Simulation summary

Formula, Symmetry, Functional, Remark, Magnetization M [μB/atom]
SnGe₂I₆, #148, r²SCAN+rVV10, -, 0.00
Ba3SnSe4Cl2, Cmc21, DFT (r2SCAN), -, 0.00
TaVO₅, #85, r²SCAN+U+rVV10, -, 0.00
LiTiRhSi, #216, DFT (r2SCAN), -, 0.00
ZnGaAl₂, #123, r²SCAN+rVV10, -, 0.00
LiBa₃Nb₂O₅(BO₃)₂F, #38, DFT (PBEsol), -, 0.00
Th₂N₂S, #164, hybrid DFT (HSE06), -, 0.00
Mg₆Zr₂Zn, #139, r²SCAN+rVV10, -, 0.00
Er₃Fe₂C₃, #62, DFT (r2SCAN), 4f moments left out, 0.00
Ir5Ta9O30, C2, r²SCANh, -, 0.00
Hf2O3Se, P21, r²SCAN+rVV10, -, 0.00
alpha-V₂O₅, -, DFT (r2SCAN), -, 0.00
Ag₅Au₅Ga₂Al₃₃N₃₅, #156, DFT (r2SCAN), -, 0.00
Zn2SnSeSCl4, Pmm2, r²SCAN+rVV10, -, 0.00
CuNiVO₄, #63, DFT (r2SCAN), -, 0.00
Ba₂Sr₂Al₂TaNbO₁₂, #47, hybrid DFT (HSE06), -, 0.00
Y2RhTa3O6F12, P-3, r²SCAN+rVV10, -, 0.00
ZnSi₃SbAs, #164, r²SCAN+rVV10, -, 0.00
Tl₂HgSnTe₄, #121, r²SCAN+rVV10, -, 0.00
BS, R3m, HSE06+D3, -, 0.00
BeGeN₂, #26, DFT (r2SCAN), -, 0.00
La₂RuOs₃, #166, r²SCAN+rVV10, the magnetic order is undecided, 0.12
Dy₃O₄F, #166, DFT (r2SCAN), 4f moments left out, 0.00
Ta₂O₃F₃, #221, DFT (r2SCAN), the magnetic order is undecided, 0.00